| Compound | Case | Theory | Remark | E_act vs. separately adsorbed reactants [eV] |
|---|---|---|---|---|
| reaction Ru(cymene)(chd)* + O* → Ru(cymene)* + cyclo[CH(O)CH2CH2CHCHCH]* on Ru(10-15) precovered with 5.9 O per nm² | 1.69 nm² cell, chd: 1,3-cyclohexadiene, cymene: p-cymene | r2SCAN+rVV10//rev-vdW-DF2 | the same calculation in rev-vdW-DF2 missed its lab check on clean surfaces' barriers; the layer rearranges into a higher form than its reference, and a lower one may exist; an adsorbate's ring lies on the surface, and has nearly left its metal; an adsorbed state may be short-lived; it may split as it lands; the barrier may be far too high, as the path may not begin at the reactant's lowest pose; the search may have missed a lower arrangement of the layer; a lower path, on which other bonds change too, may exist; an earlier saddle may be higher | 2.64 |
| Al(CH3)2_ads + RhCl(CO)2_ads → Al(CH3)2Cl_ads + Rh(CO)2_ads over Rh(100) | - | RPBE//rev-vdW-DF2 | - | 0.44 |
| reaction Ir(MeCp)(cod)* + O* → Ir(cyclo[C(CH2)CHCHCHCH])(cod)* + OH* on Ir(100) | cod: 1,5-cyclooctadiene | RPBE//rev-vdW-DF2 | - | 0.45 |
| reaction RuCl4* + Si* → RuCl3* + SiCl* on Ru/Si-terminated CsCl-type RuSi(110) precovered with 14.4 Si per nm² | supercell area of 0.97 nm² | RPBE//rev-vdW-DF2 | the surface itself rearranges; an adsorbed state may be short-lived; only an estimate, as no saddle converged | 2.22 |
| Ta(CH3O)5* + H* → Ta(CH3O)4* + CH3OH* on the N-terminated ε-TaN(10-11) surface | - | rev-vdW-DF2 | this method missed its lab check; the saddle is only one stage's, and another may be higher; DFT didn't follow the whole path | 2.14 |
| elementary step MoCl4(ads) + Si(ads) → MoCl3(ads) + SiCl(ads) on the Si-terminated (110) surface of Mo5Si3 | - | optB88-vdW//rev-vdW-DF2 | the same calculation in rev-vdW-DF2 missed its lab check; a bond is so stretched that an adsorbate may be little more than its pieces; the barrier may be far too high, as the path may not begin at the reactant's lowest pose; the path may not begin at the reactant's pose | 0.62 |
| reaction Ir(C2H4)2(Cp)* + H* → Ir(C2H4)2* + CpH* on Si-terminated IrSi(011) (axes b < a < c) | - | r2SCAN+rVV10//rev-vdW-DF2 | the same calculation in rev-vdW-DF2 missed its lab check; the path may rise further; the barrier may be far too high, as the path may not begin at the reactant's lowest pose; only an estimate, as no saddle converged | 1.95 |
| reaction Pt(CH2CHCH2)2* + O* → Pt(CH2CHCH2)(CH2CHCH)* + OH* on the Pt(111) surface | - | RPBE//rev-vdW-DF2 | - | 1.22 |
| reaction Cu(P(CH3)3)(acac)* + H* → Cu(P(CH3)3)* + Hacac* on Al/Cu-terminated θ-CuAl2(101) | Hacac: acetylacetone (enol), acac: acetylacetonate | rev-vdW-DF2 | this method missed its lab check; only an estimate, as no saddle converged | 0.77 |
| the reaction Hf(CH3O)* + H* → Hf* + CH3OH* on Hf/N-terminated HfN(100) | - | RPBE//rev-vdW-DF2 | the saddle is only one stage's, and another may be higher; DFT didn't follow the whole path | 2.76 |
| Si3H8* + Cl* → SiH3SiH2SiH2* + HCl* step on the (100) surface of CoSi, Co/Si-terminated and precovered with 8.5 Cl per nm² | supercell area of 1.17 nm² | r2SCAN+rVV10//rev-vdW-DF2 | the same calculation in rev-vdW-DF2 missed its lab check on clean surfaces' barriers; the surface itself rearranges; it may split as it lands; the layer rearranges into a higher form than its reference, and a lower one may exist; the barrier may be too high, as the path starts above the reactants' lowest state; the slab's lower magnetic state isn't used | 2.05 |
| RuF5* + H* → RuF4* + HF* on RuAl(100) (Al termination, precovered with 14.9 H per nm²) | supercell area of 1.07 nm² | r2SCAN+rVV10//rev-vdW-DF2 | the same calculation in rev-vdW-DF2 missed its lab check on clean surfaces' barriers; the layer rearranges into a higher form than its reference, and a lower one may exist; only an estimate, as no saddle converged | 3.29 |
| the reaction Hf(CH3)2Cp2* + H* → Hf(CH3)2(Cp)* + CpH* on Si-terminated HfSi(210) (axes b < c < a) | - | rev-vdW-DF2 | this method missed its lab check; only an estimate, as no saddle converged | 0.89 |
| the reaction SiCl* + H* → HCl* + Si* on Co(0001) | - | r2SCAN+rVV10//rev-vdW-DF2 | the same calculation in rev-vdW-DF2 missed its lab check; the path's real top is probably higher; only an estimate, as no saddle converged | 1.95 |
| reaction Mo(CH2CHCH2)Cp(CO)2* + H* → Mo(CH2CHCH2)(CO)2* + CpH* on Mo(321) precovered with 10.8 H per nm² | supercell area of 1.67 nm² | r2SCAN+rVV10//rev-vdW-DF2 | the same calculation in rev-vdW-DF2 missed its lab check on clean surfaces' barriers; an adsorbate's ring lies on the surface, and has nearly left its metal; the barrier may be too high, as the path starts above the reactants' lowest state; a lower path, on which other bonds change too, may exist; the barrier may be too low, as DFT didn't follow the whole path; DFT didn't follow the whole path | 2.15 |
| reaction Sc(N(CH3)2)3* + H* → Sc(N(CH3)2)2* + HN(CH3)2* on Sc/Si-terminated ScSi(010) (axes c < a < b) | - | rev-vdW-DF2 | this method missed its lab check; the saddle is only one stage's, and another may be higher; DFT didn't follow the whole path | 1.74 |